Formula	Space group	Method	Remark	κL along a at 300 K (BTE, r2SCAN) [W m⁻¹ K⁻¹]	Phonon thermal conductivity along b at 300 K from r²SCAN Boltzmann transport calculations [W m⁻¹ K⁻¹]	Lattice thermal conductivity κL in the c direction at 300 K from the phonon BTE with the r2SCAN functional [W m⁻¹ K⁻¹]	Isotope-pure κph at T = 300 K, averaged over directions (BTE, r2SCAN) [W m⁻¹ K⁻¹]	Lattice thermal conductivity along the most conductive direction at 300 K (BTE, r2SCAN) [W m⁻¹ K⁻¹]
InAlSe2	I4/mcm, #140	DFT-r2SCAN	without scattering by electrons	0.63	0.63	4.52	1.94	4.52